Computed values

Crystal	Case	Theory	Remark	Result
O on C's site with added H near the interface of nitrided SiO2 on the polar faces of 4H-SiC	6.8 Å into the 4H-SiC from interface 1, the Si face, (0001), of 4H-SiC against nitrided SiO2	HISS	one site in one model; a metastable level in HSE06; the passivant doesn't stay bonded at the defect; the same calculation in HSE06 missed its lab check	transition level above valence band of 4H-SiC (+3/+2) 1.94 eV
interstitial C near the interface of Al2O3 on 4H-SiC(0001)	0.6 Å into the amorphous Al2O3 from interface 2, the C face, (000-1), of 4H-SiC against Al2O3, bonded to 1 C + 1 O at charge +2, bonded to 1 Al + 1 C + 1 O at charge -4	HISS	one site in one model; a metastable level in HSE06; the same calculation in HSE06 missed its lab check	transition level above valence band of 4H-SiC (+2/+1) 0.95 eV